Computed values

Q: What does r2SCAN give for an O atom (bonded to 1 In and 3 Ga; 3.41 Å from the defect) at interstitial H (charge +1; as a hydroxyl; nearest metals Ga at 2.2 Å, Ga at 2.4 Å, Ga at 2.7 Å, Ga at 2.7 Å and Ga at 2.8 Å) in amorphous In-Ga oxide (In:Ga = 1:2) (remark: not checked against measurements; a learned potential made the glass; includes a lasting rearrangement of the glass; without the cell's charged background, about 0.2 eV higher per unit of positive charge; with the core hole its sign may differ)?
A: The initial-state O 1s core-level binding energy shift relative to the O average in the defect-free film is 0.74 eV and the O 1s binding energy shift in the initial-state approximation, relative to the same atom without the defect is 0.03 eV.

Task: estimate the r2SCAN result for an O atom (bonded to 2 Ga and 1 Zn; to 2 Ga and 2 Zn without the defect; 2.19 Å from the defect) at an O vacancy (charge +2; the missing O was bonded to 2 Ga and 2 Zn; nearest metals Ga at 2.2 Å, Zn at 2.4 Å, Zn at 2.5 Å, Ga at 2.6 Å and Ga at 3.2 Å) in amorphous Ga-Zn oxide (Ga:Zn = 1:1) (remark: not checked against measurements; a learned potential made the glass; without the cell's charged background, about 0.2 eV higher per unit of positive charge; with the core hole its sign may differ).
Answer: initial-state O 1s core-level binding energy shift relative to the O average in the defect-free film 0.50 eV and O 1s binding energy shift in the initial-state approximation, relative to the same atom without the defect 0.70 eV

Task: estimate the r2SCAN result for an O atom (bonded to 2 In and 2 Zn; 3.76 Å from the defect) at interstitial H (charge +1; as a hydroxyl; nearest metals Zn at 2.3 Å, Zn at 2.4 Å, In at 2.6 Å, In at 2.8 Å and In at 2.9 Å) in a-InZnO (In:Zn = 1:3) (remark: not checked against measurements; a learned potential made the glass; without the cell's charged background, about 0.2 eV higher per unit of positive charge; with the core hole its sign may differ).
Answer: initial-state O 1s core-level binding energy shift relative to the O average in the defect-free film 0.22 eV and O 1s binding energy shift in the initial-state approximation, relative to the same atom without the defect 0.04 eV

Q: What does r2SCAN give for an O atom (bonded to 1 In, 1 Ga and 1 Zn; 3.56 Å from the defect) at an O vacancy with one H 3.1 Å away (charge -1; as H on metal; the missing O was bonded to 2 Ga and 1 Zn; the metals nearest to the vacant site are In at 1.8 Å, Zn at 2.1 Å, Ga at 2.7 Å, In at 3.0 Å and Ga at 3.1 Å) in amorphous In-Ga-Zn oxide (In:Ga:Zn = 1:1:2) (remark: not checked against measurements; a learned potential made the glass; it may ionize in a larger cell; metals trap two of the electrons, and in HSE06 such forms are almost never as stable as charge +1; without the cell's charged background, about 0.2 eV higher per unit of positive charge; with the core hole its sign may differ)?
A: The initial-state O 1s core-level binding energy shift relative to the O average in the defect-free film is -0.38 eV and the O 1s binding energy shift in the initial-state approximation, relative to the same atom without the defect is 0.07 eV.

Q: What does r2SCAN give for an O atom (bonded to 3 In and 1 Zn; 3.18 Å from the defect) at an O vacancy (charge +2; the missing O was bonded to 1 In and 3 Zn; nearest metals Zn at 2.2 Å, In at 2.2 Å, Zn at 2.3 Å, Zn at 2.3 Å and In at 2.8 Å) in amorphous In-Ga-Zn oxide (In:Ga:Zn = 5:1:3) (remark: not checked against measurements; a learned potential made the glass; without the cell's charged background, about 0.2 eV higher per unit of positive charge; with the core hole its sign may differ)?
A: The initial-state O 1s core-level binding energy shift relative to the O average in the defect-free film is 0.32 eV and the O 1s binding energy shift in the initial-state approximation, relative to the same atom without the defect is 0.33 eV.

Task: estimate the r2SCAN result for an O atom (bonded to 3 In and 1 Ga; 3.34 Å from the defect) at an O vacancy holding one H (charge +1; as H on metal; the missing O was bonded to 3 In and 1 Ga; nearest metals In at 2.0 Å, In at 2.1 Å, Ga at 2.4 Å, In at 2.6 Å and In at 3.8 Å) in a-InGaO (In:Ga = 1:1) (remark: not checked against measurements; a learned potential made the glass; without the cell's charged background, about 0.2 eV higher per unit of positive charge; with the core hole its sign may differ).
Answer: initial-state O 1s core-level binding energy shift relative to the O average in the defect-free film 0.37 eV and O 1s binding energy shift in the initial-state approximation, relative to the same atom without the defect 0.01 eV

Task: estimate the r2SCAN result for an O atom (bonded to 3 In and 1 Ga; 3.54 Å from the defect) at an O vacancy holding one H (charge +1; as H on metal; the missing O was bonded to 3 In and 1 Ga; nearest metals In at 2.1 Å, In at 2.3 Å, In at 2.3 Å, Ga at 2.4 Å and Ga at 3.7 Å) in amorphous mixed oxide of indium, gallium and zinc in the atomic proportions 3:2:1 (remark: not checked against measurements; a learned potential made the glass; without the cell's charged background, about 0.2 eV higher per unit of positive charge; with the core hole its sign may differ).
Answer: initial-state O 1s core-level binding energy shift relative to the O average in the defect-free film 0.42 eV and O 1s binding energy shift in the initial-state approximation, relative to the same atom without the defect 0.05 eV

Q: What does r2SCAN give for an O atom (bonded to 2 In and 2 Ga; 2.47 Å from the defect) at interstitial H (charge -1; as H on metal; nearest metals Ga at 1.7 Å, In at 1.8 Å, Ga at 2.3 Å, In at 2.8 Å and Ga at 3.6 Å) in a-InGaO (In:Ga = 1:5) (remark: not checked against measurements; a learned potential made the glass; usually not the lowest form at this charge; without the cell's charged background, about 0.2 eV higher per unit of positive charge; with the core hole its sign may differ)?
A: The initial-state O 1s core-level binding energy shift relative to the O average in the defect-free film is -0.02 eV and the O 1s binding energy shift in the initial-state approximation, relative to the same atom without the defect is -0.05 eV.

Task: estimate the r2SCAN result for an O atom (bonded to 2 In and 1 Zn; to 3 In and 1 Zn without the defect; 2.89 Å from the defect) at an O vacancy holding one H (charge -1; as H on metal; the missing O was bonded to 1 In and 2 Zn; nearest metals Zn at 1.9 Å, Zn at 2.0 Å, In at 2.4 Å, In at 2.7 Å and Zn at 2.8 Å) in amorphous mixed oxide of indium, gallium and zinc in the atomic proportions 5:1:6 (remark: not checked against measurements; a learned potential made the glass; metals trap two of the electrons, and in HSE06 such forms are almost never as stable as charge +1; without the cell's charged background, about 0.2 eV higher per unit of positive charge; with the core hole its sign may differ).
Answer: initial-state O 1s core-level binding energy shift relative to the O average in the defect-free film 0.18 eV and O 1s binding energy shift in the initial-state approximation, relative to the same atom without the defect 0.10 eV

Q: What does r2SCAN give for an O atom (bonded to 1 In, 1 Ga and 1 Zn; 2.90 Å from the defect) at an O vacancy with one H 2.8 Å away (charge -1; as H on metal; the missing O was bonded to 2 Ga and 2 Zn; the metals nearest to the vacant site are Ga at 1.5 Å, Ga at 1.6 Å, Zn at 2.5 Å, Zn at 2.8 Å and Ga at 3.6 Å) in amorphous InGaZnO4 of low density (5.24 g/cm³) (remark: not checked against measurements; a learned potential made the glass; metals trap two of the electrons, and in HSE06 such forms are almost never as stable as charge +1; without the cell's charged background, about 0.2 eV higher per unit of positive charge; with the core hole its sign may differ)?
A: The initial-state O 1s core-level binding energy shift relative to the O average in the defect-free film is -0.45 eV and the O 1s binding energy shift in the initial-state approximation, relative to the same atom without the defect is -0.16 eV.

Q: What does r2SCAN give for an O atom (bonded to 4 Zn; 3.87 Å from the defect) at interstitial H (charge -1; as a hydroxyl; nearest metals Zn at 2.4 Å, Zn at 2.5 Å, Zn at 2.5 Å, Zn at 2.8 Å and Zn at 3.1 Å) in a-GaZnO (Ga:Zn = 1:5) (remark: not checked against measurements; a learned potential made the glass; it may ionize in a larger cell; metals trap two of the electrons, and in HSE06 such forms are almost never as stable as charge +1; without the cell's charged background, about 0.2 eV higher per unit of positive charge; with the core hole its sign may differ)?
A: The initial-state O 1s core-level binding energy shift relative to the O average in the defect-free film is -0.27 eV and the O 1s binding energy shift in the initial-state approximation, relative to the same atom without the defect is -0.16 eV.

Q: What does r2SCAN give for an O atom (bonded to 3 In and 1 Zn; 3.78 Å from the defect) at an O vacancy (charge 0; the missing O was bonded to 2 In and 1 Zn; nearest metals In at 1.2 Å, In at 2.1 Å, Zn at 2.2 Å, Zn at 3.1 Å and In at 3.4 Å) in amorphous In-Zn oxide (In:Zn = 5:1) (remark: not checked against measurements; a learned potential made the glass; with the core hole its sign may differ)?
A: The initial-state O 1s core-level binding energy shift relative to the O average in the defect-free film is -0.10 eV and the O 1s binding energy shift in the initial-state approximation, relative to the same atom without the defect is 0.06 eV.

Q: What does r2SCAN give for an O atom (neighbours Ga at 1.77 Å (which has 4 O), Ga at 1.85 Å (3 O), Zn at 2.20 Å (5 O); 3.14 Å from the defect) at an O vacancy (charge 0; the missing O was bonded to 2 Ga and 2 Zn; nearest metals Ga at 1.6 Å, Ga at 1.8 Å, Zn at 2.5 Å, Zn at 2.6 Å and Zn at 2.8 Å) in a-GaZnO (Ga:Zn = 2:1) (remark: not checked against measurements; a learned potential made the glass; with the core hole its sign may differ)?
A: The initial-state O 1s core-level binding energy shift relative to the O average in the defect-free film is -0.91 eV and the O 1s binding energy shift in the initial-state approximation, relative to the same atom without the defect is -0.47 eV.

Task: estimate the r2SCAN result for an O atom (bonded to 2 Ga and 2 Zn; 3.53 Å from the defect) at interstitial H (charge -1; as a hydroxyl; nearest metals Ga at 2.4 Å, Ga at 2.4 Å, Ga at 2.5 Å, In at 2.6 Å and Ga at 2.8 Å) in amorphous mixed oxide of indium, gallium and zinc in the atomic proportions 1:4:1 (remark: not checked against measurements; a learned potential made the glass; metals trap two of the electrons, and in HSE06 such forms are almost never as stable as charge +1; includes a lasting rearrangement of the glass; without the cell's charged background, about 0.2 eV higher per unit of positive charge; with the core hole its sign may differ).
Answer: initial-state O 1s core-level binding energy shift relative to the O average in the defect-free film 0.12 eV and O 1s binding energy shift in the initial-state approximation, relative to the same atom without the defect -0.33 eV

Task: estimate the r2SCAN result for an O atom (bonded to 1 Ga and 3 Zn; 3.21 Å from the defect) at interstitial H (charge +1; as a hydroxyl; nearest metals Zn at 2.2 Å, Ga at 2.5 Å, Zn at 2.5 Å, Zn at 2.9 Å and Ga at 3.0 Å) in amorphous Ga-Zn oxide (Ga:Zn = 1:2) (remark: not checked against measurements; a learned potential made the glass; without the cell's charged background, about 0.2 eV higher per unit of positive charge; with the core hole its sign may differ).
Answer: initial-state O 1s core-level binding energy shift relative to the O average in the defect-free film 0.03 eV and O 1s binding energy shift in the initial-state approximation, relative to the same atom without the defect 0.05 eV

Q: What does r2SCAN give for an O atom (neighbours Ga at 1.78 Å (which has 4 O), Ga at 1.83 Å (6 O); 3.28 Å from the defect) at an O vacancy holding one H (charge +1; as H on metal; the missing O was bonded to 3 Ga; nearest metals Ga at 1.6 Å, Ga at 1.9 Å, Ga at 3.0 Å, Ga at 3.2 Å and Ga at 3.6 Å) in a-GaZnO (Ga:Zn = 5:1) (remark: not checked against measurements; a learned potential made the glass; includes a lasting rearrangement of the glass; without the cell's charged background, about 0.2 eV higher per unit of positive charge; with the core hole its sign may differ)?
A: The initial-state O 1s core-level binding energy shift relative to the O average in the defect-free film is -1.22 eV and the O 1s binding energy shift in the initial-state approximation, relative to the same atom without the defect is -1.24 eV.

Task: estimate the r2SCAN result for an O atom (bonded to 3 Zn; to 4 Zn without the defect; 1.71 Å from the defect) at an O vacancy holding two H (charge +2; as one H on metal and a hydroxyl; the missing O was bonded to 4 Zn; nearest metals Zn at 1.9 Å, Zn at 2.0 Å, Zn at 2.2 Å, Zn at 2.4 Å and Zn at 2.7 Å) in a-InZnO (In:Zn = 1:5) (remark: not checked against measurements; a learned potential made the glass; without the cell's charged background, about 0.2 eV higher per unit of positive charge; with the core hole its sign may differ).
Answer: initial-state O 1s core-level binding energy shift relative to the O average in the defect-free film 0.12 eV and O 1s binding energy shift in the initial-state approximation, relative to the same atom without the defect 0.13 eV

Task: estimate the r2SCAN result for an O atom (neighbours Ga at 1.95 Å (which has 5 O), In at 2.18 Å (6 O), In at 2.18 Å (6 O), In at 2.32 Å (5 O)) in amorphous mixed oxide of indium, gallium and zinc in the atomic proportions 2:3:1 (pristine structure from quench run 4) (remark: not checked against measurements; a learned potential made the glass).
Answer: initial-state O 1s core-level binding energy shift relative to the O average in the defect-free film -0.39 eV

Q: What does r2SCAN give for an O atom (bonded to 2 In and 2 Zn; 3.26 Å from the defect) at interstitial H (charge +1; as a hydroxyl; nearest metals Zn at 2.3 Å, Zn at 2.4 Å, In at 2.7 Å, Zn at 2.9 Å and In at 2.9 Å) in a-InZnO (In:Zn = 2:1) (remark: not checked against measurements; a learned potential made the glass; without the cell's charged background, about 0.2 eV higher per unit of positive charge; with the core hole its sign may differ)?
A: The initial-state O 1s core-level binding energy shift relative to the O average in the defect-free film is 0.20 eV and the O 1s binding energy shift in the initial-state approximation, relative to the same atom without the defect is 0.07 eV.

Q: What does r2SCAN give for an O atom (bonded to 2 In and 2 Zn; 3.07 Å from the defect) at interstitial H (charge +1; as a hydroxyl; nearest metals Ga at 2.2 Å, Zn at 2.4 Å, Zn at 2.6 Å, Ga at 2.9 Å and In at 2.9 Å) in amorphous mixed oxide of indium, gallium and zinc in the atomic proportions 2:1:3 (remark: not checked against measurements; a learned potential made the glass; without the cell's charged background, about 0.2 eV higher per unit of positive charge; with the core hole its sign may differ)?
A: The initial-state O 1s core-level binding energy shift relative to the O average in the defect-free film is 0.44 eV and the O 1s binding energy shift in the initial-state approximation, relative to the same atom without the defect is 0.06 eV.

Task: estimate the r2SCAN result for an O atom (of a hydroxyl; neighbours Ga at 2.16 Å (which has 5 O), In at 2.20 Å (6 O), In at 2.20 Å (6 O); H at 0.969 Å; 0.97 Å from the defect) at an O vacancy holding two H (charge +2; as one H on metal and a hydroxyl; the missing O was bonded to 4 In; nearest metals In at 2.1 Å, In at 2.5 Å, In at 2.6 Å, In at 3.1 Å and In at 3.7 Å) in amorphous In-Ga-Zn oxide (In:Ga:Zn = 3:1:1) (remark: not checked against measurements; a learned potential made the glass; without the cell's charged background, about 0.2 eV higher per unit of positive charge; with the core hole its sign may differ).
Answer: initial-state O 1s core-level binding energy shift relative to the O average in the defect-free film 1.09 eV and O 1s binding energy shift in the initial-state approximation, relative to the same atom without the defect 1.02 eV

Q: What does r2SCAN give for an O atom (bonded to 2 In and 1 Ga; 3.39 Å from the defect) at an O vacancy holding two H (charge +2; as one H on metal and a hydroxyl; the missing O was bonded to 1 In, 1 Ga and 1 Zn; nearest metals Ga at 1.7 Å, In at 2.3 Å, Zn at 2.4 Å, In at 3.3 Å and Zn at 3.4 Å) in amorphous mixed oxide of indium, gallium and zinc in the atomic proportions 2:1:2 (remark: not checked against measurements; a learned potential made the glass; without the cell's charged background, about 0.2 eV higher per unit of positive charge; with the core hole its sign may differ)?
A: The initial-state O 1s core-level binding energy shift relative to the O average in the defect-free film is 0.73 eV and the O 1s binding energy shift in the initial-state approximation, relative to the same atom without the defect is 0.39 eV.

Task: estimate the r2SCAN result for an O atom (bonded to 2 Ga and 1 Zn; 3.42 Å from the defect) at an O vacancy holding one H (charge +1; as H on metal; the missing O was bonded to 2 In and 1 Ga; nearest metals Ga at 1.9 Å, In at 2.3 Å, In at 2.3 Å, Zn at 3.0 Å and In at 3.7 Å) in amorphous In-Ga-Zn oxide (In:Ga:Zn = 1:2:1) (remark: not checked against measurements; a learned potential made the glass; without the cell's charged background, about 0.2 eV higher per unit of positive charge; with the core hole its sign may differ).
Answer: initial-state O 1s core-level binding energy shift relative to the O average in the defect-free film 0.30 eV and O 1s binding energy shift in the initial-state approximation, relative to the same atom without the defect 0.07 eV

Task: estimate the r2SCAN result for an O atom (bonded to 1 In and 3 Ga; to 1 In and 2 Ga without the defect; 3.05 Å from the defect) at interstitial H (charge -1; as a hydroxyl; nearest metals In at 2.4 Å, Ga at 2.4 Å, In at 2.6 Å, In at 2.6 Å and In at 3.1 Å) in a-InGaO (In:Ga = 2:1) (remark: not checked against measurements; a learned potential made the glass; metals trap two of the electrons, and in HSE06 such forms are almost never as stable as charge +1; includes a lasting rearrangement of the glass; without the cell's charged background, about 0.2 eV higher per unit of positive charge; with the core hole its sign may differ).
Answer: initial-state O 1s core-level binding energy shift relative to the O average in the defect-free film 0.46 eV and O 1s binding energy shift in the initial-state approximation, relative to the same atom without the defect 0.02 eV

Q: What does r2SCAN give for an O atom (bonded to 1 In and 3 Zn; 3.06 Å from the defect) at an O vacancy (charge 0; the missing O was bonded to 3 In; nearest metals In at 2.0 Å, In at 2.3 Å, In at 2.6 Å, Zn at 3.2 Å and Zn at 3.3 Å) in amorphous In-Zn oxide (In:Zn = 1:1) (remark: not checked against measurements; a learned potential made the glass; it may ionize in a larger cell; with the core hole its sign may differ)?
A: The initial-state O 1s core-level binding energy shift relative to the O average in the defect-free film is 0.13 eV and the O 1s binding energy shift in the initial-state approximation, relative to the same atom without the defect is 0.35 eV.

Q: What does r2SCAN give for an O atom (neighbours Ga at 1.85 Å (which has 4 O), Ga at 1.94 Å (5 O), Ga at 2.05 Å (5 O); 2.5 Å from the defect) at an O vacancy (charge +2; the missing O was bonded to 3 Ga; nearest metals Ga at 2.2 Å, Ga at 2.5 Å, Ga at 2.5 Å, Ga at 3.0 Å and Ga at 3.6 Å) in amorphous Ga2O3 (a-Ga2O3) (remark: not checked against measurements; a learned potential made the glass; without the cell's charged background, about 0.2 eV higher per unit of positive charge; with the core hole its sign may differ)?
A: The initial-state O 1s core-level binding energy shift relative to the O average in the defect-free film is -0.53 eV and the O 1s binding energy shift in the initial-state approximation, relative to the same atom without the defect is -0.70 eV.